DFT results

| crystal | system | functional | Hirshfeld atomic charge of Pt [e] | total Hirshfeld charge on the hydroxido ligand [e] | Hirshfeld charge on the 1-dimethylamino-2-propoxo ligand [e] |
|---|---|---|---|---|---|
| gaseous Pt(OH)(dmap) | name: (1-dimethylamino-2-propoxo)(hydroxo)platinum | ωB97X-D3(BJ) | 0.27 | -0.26 | -0.01 |